DFT results

H-passivated Si(111) surface with one H per top-layer Si, ordered monolayer of the alkene C10H20 (Si-H* + R-CH=CH2 → Si-CH2CH2R*, R = octyl), 5.21 molecules per nm², 2 per cell by BEEF-vdW on rev-vdW-DF2 geometries (remark: not checked against measurements) → monolayer formation energy per molecule from the uncoated substrate and the vapor (negative values favorable) -0.86 eV
Cu native-oxide surrogate, Cu₂O(100) with 5.6 bridging OH per square nanometer, reaction O-H* + butanal → O-(butanal·H)*, 1.43 nm² cell by rev-vdW-DF2//r2SCAN+rVV10 (remark: not checked against measurements) → energy change from isolated reactants to adsorbed products, surface annealed -0.82 eV
anatase TiO₂:Sr,Ta (1 Sr and 2 Ta at Ti sites, 16-formula-unit cell), lowest arrangement found, stress-free, space group C2 by DD-PBE0 on r2SCAN+rVV10 geometries (remark: not checked against measurements) → theoretical Eg 3.33 eV
beta-silicon nitride, N-site Sb (Sb_{N}), charge -3, spin 1/2, on the N site with 3 Si at a mean 1.74 Å, about C1 symmetry, nucleus: Si with 4 N at 1.71 to 1.82 Å, 2.69 Å from the atom with the most spin by PBEsol on HSE06 geometries (remark: this charge is never the stable one) → spin-up minus spin-down electron count in the atom's Voronoi cell 0.048 electrons
amorphous InGaZnO_x (In/Ga/Zn molar ratio 10/1/1), Ga atom (bonded to 5 O; 3.96 Å from the defect) at an O vacancy (charge +2; the missing O was bonded to 3 In; nearest metals In at 1.9 Å, In at 2.2 Å, In at 2.6 Å, In at 3.5 Å and In at 3.7 Å) by DFT (r2SCAN) (remark: such values missed their lab check; a learned potential made the glass; the structure isn't a minimum in HSE06; includes a lasting rearrangement of the glass) → ⁷¹Ga NMR quadrupolar coupling parameter C_Q 11.6 MHz, EFG asymmetry parameter η 0.57
oxidative-addition intermediate in the homogeneous gas reaction between RhCl₃ and H₂ that produces RhH₂Cl₃, singlet, with both the old and the new bonds by r2SCAN-D4//ωB97X-D3(BJ) (remark: not checked against measurements; a ground state's spin is unsure) → H(298 K) − ΣH(free reactants, 298 K) -33.4 kJ/mol
pristine (1̄11) facet of m-ZrO₂, N atom (in C6H18N3Zr; bonded to 2 C and Zr, and to Zr of the surface; N-C 1.46 to 1.47 Å, N-Zr 2.24 Å, N-surface Zr 2.32 Å) of reacted Zr(NMe2)4 (split into C6H18N3Zr (on O and Zr) and C2H6N (on Zr)), coverage 0.75 per nm² by PBEsol ΔSCF on r2SCAN+rVV10 geometries (remark: its lab check passed, but had no case like this; other products may be lower) → N 1s core ionization energy (relative to the vacuum level of the surface with no adsorbate, calibrated using one experimental peak) 403.39 eV
RuAl (space group Pm-3m), Ag migration by the vacancy mechanism, on Ru's site, paired with a vacancy of Ru by RPBE on r2SCAN geometries (remark: not checked against measurements; an upper bound; activation energies built on it missed their lab check) → activation energy for migration in three dimensions 2.23 eV, highest saddle-point energy for solute jumps, relative to the most stable solute–vacancy pair 1.51 eV
alpha-quartz silicon dioxide (space group P3₂21), H interstitial paired with Si-site As (Hᵢ–As_{Si}), net spin 1 μB at charge +1 and 0 μB at charge 0, in a metastable form at charge 0 by DD-r2SCAN (remark: one charge is never the lowest (negative U)) → transition level ε(+1/0) measured from the VBM 3.81 eV, transition level ε(+1/0) measured down from the CBM 6.77 eV
dangling bond on a silicon atom with two Si and one O nearest neighbors, in the vicinity of the interface of the Si(001)/SiO₂/HfO₂ stack, 0.5 Å into the Si from interface 4, the lower (001) face of Si against SiO2, total charge 0, reaction: Si-H + NH3 → Si-NH2 + H2 by r2SCAN + transition-state theory with a kT/h prefactor (remark: one path at one site in one model; not checked against measurements) → log10 of the ZPE-corrected forward rate constant in s⁻¹ at 125 °C -18.8, log10 of the ZPE-corrected forward rate constant in s⁻¹ at 400 °C -5.6
OH-terminated amorphous Ta₂O₅ (4.7 OH nm⁻²), reaction C2H3O2* + H2 → AcOH + H* at a full inhibitor layer of acetic acid (bound by AcOH + OH* → C2H3O2* + H2O; 3.9 per nm²), 1.27 nm² cell by rev-vdW-DF2//r2SCAN+rVV10 (remark: r2SCAN+rVV10 missed its lab check on layers' densities and losses; one patch of a glass that a learned potential made; the reference surface relaxed to a lower form; the slab has a lower form) → surface reaction barrier starting from the adsorbed state 0.88 eV, transition-state level, with the zero of energy at the separated reactants 0.79 eV, reaction energy with the products still adsorbed, referenced to the separated reactants 0.80 eV, ΔE, separated reactants → separated products 1.85 eV, desorption energy of the gaseous by-product 1.05 eV
gaseous ScF, name: scandium monofluoride by ωB97M-V//ωB97X-D3(BJ) (remark: spin-contaminated; not a one-electron transition, so may not be a spectrum's first strong band) → cation relaxation energy (E_relaxed − E_neutral geometry) -0.01 eV
clean Cu(111) compared with amorphous SiO₂ with an OH density of 4.1 nm⁻², initial uptake of TaCl5 with no inhibitor, precursor at 10 Pa by transition-state theory on r2SCAN+rVV10 (no better than guessing on published processes) (remark: this method missed its lab check on sticking probabilities; first steps on ideal surfaces, not a film's selectivity; one patch of a glass that a learned potential made; the limits are for a further step that takes 1 s or no time; the slab has a lower form; this approach missed its lab check on selectivity) → lower limit of log10 of the uptake-rate ratio Cu(111)/SiO₂ at 400 °C -2.0, lower limit of log10 of the uptake-rate ratio Cu(111)/SiO₂ at 550 °C -4.4, log10(uptake rate on Cu(111) / uptake rate on SiO₂) at 400 °C, upper limit 0.2, log10(uptake rate on Cu(111) / uptake rate on SiO₂) at 550 °C, upper limit 0.4
zinc-blende Ge₀.₅Si₀.₅, Si-site Co (Co_{Si}) by DD-RSH-CAM (remark: this charge state isn't settled) → minimum Co–Ge interatomic distance in charge state -2 2.39 Å, Δr(Co) from the lattice site, q = -2 0.04 Å
AlMo₃ (space group Pm3̄n), substrate-free layer, 0.19 nm thick, parallel to the (100) plane, 1 atomic layer, both faces Al/Mo-terminated by RPBE on rescaled r2SCAN geometries (remark: functionals differ widely on its moments) → Fermi-level DOS per atom 1.10 states/(eV atom)
amorphous InGaZnO_x (In/Ga/Zn molar ratio 1/3/6), O atom (bonded to 1 In, 1 Ga and 1 Zn; 2.78 Å from the defect) at an O vacancy holding one H (charge +1; as H on metal; the missing O was bonded to 1 In, 1 Ga and 1 Zn; nearest metals Ga at 2.0 Å, Zn at 2.3 Å, In at 2.7 Å, Zn at 3.3 Å and Zn at 3.5 Å) by DFT (r2SCAN) (remark: not checked against measurements; a learned potential made the glass; includes a lasting rearrangement of the glass; without the cell's charged background, about 0.2 eV higher per unit of positive charge; with the core hole its sign may differ) → O 1s BE shift (initial state only) vs. mean O BE of the defect-free film -0.40 eV, change in the atom's initial-state O 1s binding energy on introducing the defect 0.12 eV